Simulation summary

Within r2SCAN, V11Ir2Si3 (No. 25) is found to have a max. atomic moment of 0.24 μB, a μ0M of 0.00 T, a magnitude of the spin polarization at the Fermi level of 0.0 % and an energy of the lowest non-ferromagnetic order relative to the ferromagnetic state of -1 meV per magnetic atom. LuOCl (No. 166) was studied in r2SCAN, where its high-frequency dielectric constant ε∞ (r2SCAN) equals 3.34.